amorphous InGaZnO4, Ga atom (with a share of the trapped electrons; neighbours O at 1.88, 1.90 and 1.92 Å; nearest metal Ga at 2.65 Å; 3.6 Å from the defect) at an O vacancy holding one H (charge -1; as H on metal; the missing O was bonded to 1 In and 2 Zn; nearest metals Zn at 1.9 Å, In at 2.2 Å, Zn at 2.4 Å, Ga at 3.0 Å and Zn at 3.5 Å) by r2SCAN meta-GGA (remark: a learned potential made the glass; metals trap two of the electrons, and in HSE06 such forms are almost never as stable as charge +1) → ns(defect) − ns(no defect) within the same atom's sphere 0.12